Simulation summary

When SnTiZrS<sub>6</sub> (No. 148) (R-3-type order, 100% pairs of dissimilar atoms) is calculated with Hartree-Fock (remark: doubtful: it includes the strain energy of another functional's geometry), the relative energy E<sub>rel</sub> (reference: R3 ordering) is 0.040 meV/atom. When ordered Si<sub>0.5</sub>Ge<sub>0.5</sub>SbSe<sub>3</sub> (No. 148) (R-3-type order, 0% pairs of dissimilar atoms) is calculated with LDA (remark: doubtful: it includes the strain energy of another functional's geometry), the relative energy E<sub>rel</sub> (reference: R3 ordering) is 1.917 meV/atom.